Simulation summary

compound	symmetry	method	result
TaWO₅	C2/c, No. 15	LAK	density of states within about 0.4 eV of the Fermi level 0.292 states/eV per atom
HgSnAs	C2, No. 5	r2SCAN	formation energy 0.11 eV/atom